PdCo₅ (space group P6̄m2, #187) by PBEsol+DMFT -> long-time d-shell moment in the paramagnet (maximum over sites) 1.014 μB, largest instantaneous d-shell moment m_inst 1.686 μB, quasiparticle mass renormalisation 2.326
In₂Ag₂SeSTe₂ (space group R3m, #160), 1:1 superlattice by DFT (r2SCAN) -> computed band gap 0.0 eV